First-principles data

PdNi2F6 (P42/mnm, #136) was studied in r2SCAN+U, where its isochoric specific heat at 298 K equals 0.565 J/(g K).
MoWTeSe3 (P-6m2, #187) was studied in r2SCAN+rVV10, where its isochoric specific heat at 298 K equals 0.216 J/(g K).
scheelite-type LuLiF4 was studied in DFT (r2SCAN), where its isochoric specific heat at 298 K equals 0.483 J/(g K).
Within r2SCAN+U, FeCuYBaO5 (P4mm, #99) is found to have an isochoric specific heat at 298 K of 0.435 J/(g K).
Sr2ZnGe2OS6 (P-421m) was studied in DFT (r2SCAN), where its isochoric specific heat at 298 K equals 0.446 J/(g K).
MnTiF6·6H2O (R-3, #148) was studied in r2SCAN+U+rVV10, where its isochoric specific heat at 298 K equals 1.19 J/(g K).
Within DFT (r2SCAN), Sc2Se2S (Immm, #71) is found to have an isochoric specific heat at 298 K of 0.415 J/(g K).
In5AuTe8 (C2, #5) was studied in r2SCAN+rVV10, where its isochoric specific heat at 298 K equals 0.190 J/(g K).